Calculations on Sr₆YRhB₆O₁₈ [R-3] with r²SCAN yield a mean phonon frequency (Sr) of 137 cm-1, a mean phonon frequency (Y) of 184 cm-1, a mean phonon frequency (Rh) of 249 cm-1, a mean phonon frequency (B) of 897 cm-1 and a mean phonon frequency (O) of 476 cm-1.
Calculations on Sc₂SnTe₄ (scandium tin telluride) [C2/m] with r²SCAN+rVV10 yield a mean phonon frequency (Sc) of 177 cm-1, a mean phonon frequency (Sn) of 74 cm-1 and a mean phonon frequency (Te) of 95 cm-1.
Calculations on RuBaTeO₆ [P312] with r²SCAN yield a mean phonon frequency (Ba) of 90 cm-1, a mean phonon frequency (Ru) of 255 cm-1, a mean phonon frequency (Te) of 238 cm-1 and a mean phonon frequency (O) of 437 cm-1.
Calculations on Sr₃MgPtO₆ (strontium magnesium platinum oxide) [R-3c] with r²SCAN yield a mean phonon frequency (Sr) of 149 cm-1, a mean phonon frequency (Mg) of 299 cm-1, a mean phonon frequency (Pt) of 201 cm-1 and a mean phonon frequency (O) of 401 cm-1.
With r²SCAN, we obtain for cubic Y₂O₃ a mean phonon frequency (Y) of 199 cm-1 and a mean phonon frequency (O) of 402 cm-1.
With r²SCAN+rVV10, we obtain for BaCuCrTe₃ (barium copper chromium telluride) [P2₁/m] a mean phonon frequency (Ba) of 82 cm-1, a mean phonon frequency (Cu) of 113 cm-1, a mean phonon frequency (Cr) of 192 cm-1 and a mean phonon frequency (Te) of 105 cm-1.
With r²SCAN, we obtain for LaIrGe (lanthanum iridium germanide) [I4₁md] a mean phonon frequency (La) of 91 cm-1, a mean phonon frequency (Ir) of 94 cm-1 and a mean phonon frequency (Ge) of 179 cm-1.
With r²SCAN, we obtain for Sr₅CaO₆ (strontium calcium oxide) [C2/m] a mean phonon frequency (Sr) of 148 cm-1, a mean phonon frequency (Ca) of 205 cm-1 and a mean phonon frequency (O) of 306 cm-1.
With r²SCAN+rVV10, we obtain for ZrP₂O₆F₂ [P-3m1] a mean phonon frequency (Zr) of 234 cm-1, a mean phonon frequency (P) of 665 cm-1, a mean phonon frequency (O) of 503 cm-1 and a mean phonon frequency (F) of 375 cm-1.
With r²SCAN+rVV10, we obtain for CsNdS₂ (cesium neodymium sulfide) [P6₃/mmc] a mean phonon frequency (Cs) of 66 cm-1, a mean phonon frequency (Nd) of 110 cm-1 and a mean phonon frequency (S) of 206 cm-1.
With r²SCAN, we obtain for K₂CdO₂ (potassium cadmium oxide) [Pbcn] a mean phonon frequency (K) of 133 cm-1, a mean phonon frequency (Cd) of 121 cm-1 and a mean phonon frequency (O) of 309 cm-1.
With r²SCAN+rVV10, we obtain for MgCd₂ZnTe₄ (magnesium cadmium zinc telluride) [I-4] a mean phonon frequency (Mg) of 233 cm-1, a mean phonon frequency (Cd) of 95 cm-1, a mean phonon frequency (Zn) of 134 cm-1 and a mean phonon frequency (Te) of 106 cm-1.
With r²SCAN+rVV10, we obtain for In₂S (indium sulfide) [P31m] a mean phonon frequency (In) of 72 cm-1 and a mean phonon frequency (S) of 157 cm-1.
Calculations on inverse spinel In₂MgO₄ [Imma] with r²SCAN yield a mean phonon frequency (Mg) of 316 cm-1, a mean phonon frequency (In) of 175 cm-1 and a mean phonon frequency (O) of 435 cm-1.
With r²SCAN+rVV10, we obtain for ErSCl [Pmmn] a mean phonon frequency (Er) of 107 cm-1, a mean phonon frequency (S) of 249 cm-1 and a mean phonon frequency (Cl) of 169 cm-1.
Calculations on CaIrF₆ (calcium iridium fluoride) [R-3] with r²SCAN yield a mean phonon frequency (Ca) of 217 cm-1, a mean phonon frequency (Ir) of 188 cm-1 and a mean phonon frequency (F) of 287 cm-1.
With r²SCAN+rVV10, we obtain for ordered MgTe₀.₇₅S₀.₂₅ [Pmn2₁] a mean phonon frequency (Mg) of 233 cm-1, a mean phonon frequency (Te) of 94 cm-1 and a mean phonon frequency (S) of 228 cm-1.
Calculations on Pt₂NiGe (platinum nickel germanide) [Fmmm] with r²SCAN yield a mean phonon frequency of 139 cm-1, a Debye temperature of the mean phonon frequency of 267 K, a widest phonon gap of 0 cm-1, a zero point energy of 25.9 meV/atom and an isochoric specific heat at 298 K of 0.183 J/(g K).
Calculations on KAsF₆ [R-3] with r²SCAN yield a mean phonon frequency (K) of 103 cm-1, a mean phonon frequency (As) of 350 cm-1 and a mean phonon frequency (F) of 347 cm-1.
With r²SCAN+rVV10, we obtain for Ba₂CN₂Cl₂ [C2/m] a mean phonon frequency (Ba) of 93 cm-1, a mean phonon frequency (C) of 843 cm-1, a mean phonon frequency (N) of 535 cm-1 and a mean phonon frequency (Cl) of 140 cm-1.
Calculations on Sn₂S₃O₁₂ [R-3] with r²SCAN+rVV10 yield a mean phonon frequency (Sn) of 153 cm-1, a mean phonon frequency (S) of 678 cm-1 and a mean phonon frequency (O) of 509 cm-1.
With r²SCAN, we obtain for CaFe2As2 [I4/mmm] a mean phonon frequency (Ca) of 126 cm-1, a mean phonon frequency (Fe) of 192 cm-1 and a mean phonon frequency (As) of 159 cm-1.
Calculations on V₂Si₄O₁₁ [P-1] with r²SCAN+U yield a mean phonon frequency (V) of 268 cm-1, a mean phonon frequency (Si) of 597 cm-1 and a mean phonon frequency (O) of 524 cm-1.
With r²SCAN, we obtain for Sc2Se3 [R-3] a mean phonon frequency (Sc) of 198 cm-1 and a mean phonon frequency (Se) of 140 cm-1.
Calculations on lucabindiite (KAs₄O₆Cl) with r²SCAN+rVV10 yield a mean phonon frequency (K) of 91 cm-1, a mean phonon frequency (As) of 227 cm-1, a mean phonon frequency (O) of 452 cm-1 and a mean phonon frequency (Cl) of 79 cm-1.
Calculations on CuScTe₂ (copper scandium telluride) [R3m] with r²SCAN+rVV10 yield a mean phonon frequency (Cu) of 130 cm-1, a mean phonon frequency (Sc) of 183 cm-1 and a mean phonon frequency (Te) of 110 cm-1.
With r²SCAN+rVV10, we obtain for KZnAs (potassium zinc arsenide) [P6₃/mmc] a mean phonon frequency (K) of 116 cm-1, a mean phonon frequency (Zn) of 151 cm-1 and a mean phonon frequency (As) of 146 cm-1.
Calculations on SnGeSe4 [P-42c] with r²SCAN+rVV10 yield a mean phonon frequency (Sn) of 140 cm-1, a mean phonon frequency (Ge) of 202 cm-1 and a mean phonon frequency (Se) of 135 cm-1.
Calculations on ordered Mg₀.₅Zn₀.₅S [Pmn2₁] with r²SCAN yield a mean phonon frequency (Mg) of 266 cm-1, a mean phonon frequency (Zn) of 144 cm-1 and a mean phonon frequency (S) of 255 cm-1.
With r²SCAN+rVV10, we obtain for Ni(C₂H₈N₂)(C₂O₄) [C2/m] a mean phonon frequency (N) of 652 cm-1, a mean phonon frequency (H) of 1761 cm-1, a mean phonon frequency (Ni) of 221 cm-1, a mean phonon frequency (C) of 893 cm-1 and a mean phonon frequency (O) of 515 cm-1.
With r²SCAN, we obtain for intermetallic ScRu₂ [P6₃/mmc] a mean phonon frequency (Sc) of 190 cm-1 and a mean phonon frequency (Ru) of 152 cm-1.
Calculations on ordered MoSe₁.₅S₀.₅ [P3m1] with r²SCAN+rVV10 yield a mean phonon frequency (Mo) of 236 cm-1, a mean phonon frequency (Se) of 192 cm-1 and a mean phonon frequency (S) of 308 cm-1.